DFT results

GGA-PBEsol run on Au6Ca3Si5Ge in Fmm2 finished: mean distance from Si to its 5 nearest neighbours = 2.496 Å
r²SCAN run on ordered BaMgAuSi0.5Ge1.5 in C2 finished: mean distance from Si to its 5 nearest neighbours = 2.614 Å, mean distance from Ge to its 5 nearest neighbours = 2.713 Å